{"compound": "regular O atom (as a self-trapping site) near the interface of amorphous HfO2 on amorphous InGaZn4O7", "system": "2.3 Å into the amorphous InGaZn4O7 from interface 2, at a site bonded to 1 Ga + 1 In + 1 Zn, Fermi level at the VBM of amorphous InGaZn4O7", "method": "DFT-r2SCAN", "remark": "one site in one model; not checked against measurements", "E_form in charge state q = +1, referenced to the as-built neutral configuration [eV]": -0.20, "E_form in charge state q = 0, referenced to the as-built neutral configuration [eV]": 0.00}
{"compound": "regular O atom (as a self-trapping site) near the interface of amorphous HfO2 on amorphous SiO2", "system": "1.1 Å into the amorphous HfO2 from interface 1, at a site bonded to 2 Hf, Fermi level at the VBM of amorphous HfO2", "method": "DFT-HSE06", "remark": "one site in one model; not checked against measurements", "E_form in charge state q = +2, referenced to the as-built neutral configuration [eV]": -0.70, "E_form in charge state q = +1, referenced to the as-built neutral configuration [eV]": -0.13, "E_form in charge state q = 0, referenced to the as-built neutral configuration [eV]": 0.00}